| formula | space group | case | experiment | theory | remark | result |
|---|---|---|---|---|---|---|
| Ta3Nb3C4 | P3m1 | - | - | rSCAN | doubtful: the average over energy may be far from the value at the Fermi level itself, and can even change the other way | density of electronic states g(E) within roughly 0.2 eV on either side of the Fermi level 0.588 states/eV per atom |
| Hf$_{2}$N$_{4}$TiZr | P2/m, monoclinic | +2% biaxial strain in the (100) plane, other dimensions held | - | SCAN | - | density of electronic states g(E) within roughly 0.2 eV on either side of the Fermi level 0.361 states/eV per atom |
| AsFe$_{2}$I | - | 2D slab, +0.5% uniaxial strain in its plane, at right angles to a shortest lattice vector | - | DFT (PBE) | - | density of electronic states g(E) within roughly 0.2 eV on either side of the Fermi level 0.598 states/eV per atom; spin polarisation near the Fermi level -9.05 %; largest local magnetic moment (spin contribution) 2.501 μ_B; ΔE vs. the undeformed cell 0.066 meV/atom; uniaxial stress (tension positive) 0.168 N/m |
| monoclinic Cr$_{3}$Se$_{4}$ | - | +1.6% uniaxial strain along [010], other dimensions held | unstrained Cr3Se4 (C2/m): ordered moment = 3 μB (for Cr, 4.2 K, Cr II site) | DFT (LDA) | - | density of electronic states g(E) within roughly 0.2 eV on either side of the Fermi level 0.327 states/eV per atom; spin polarisation near the Fermi level 93.49 %; largest local magnetic moment (spin contribution) 3.755 μ_B |